First-principles data

* InGaZnO4 in the amorphous phase, Zn atom (with a share of the trapped electrons; neighbours O at 1.94 and 2.13 Å; H at 1.86 Å; nearest metal Ga at 2.46 Å; 1.75 Å from the defect) at an O vacancy holding one H (charge -1; as H on metal; the missing O was bonded to 1 In, 2 Ga and 1 Zn; nearest metals Zn at 1.8 Å, Ga at 2.2 Å, Ga at 2.4 Å, In at 2.5 Å and Ga at 2.9 Å): HSE06 ΔSCF on r²SCAN geometries (remark: not checked against measurements; a learned potential made the glass; it may ionize in a larger cell; metals trap two of the electrons, and in HSE06 such forms are almost never as stable as charge +1; includes a lasting rearrangement of the glass; without the cell's charged background, about 0.2 eV higher per unit of positive charge) Zn 2p binding energy relative to the average for zinc in the defect-free film 0.47 eV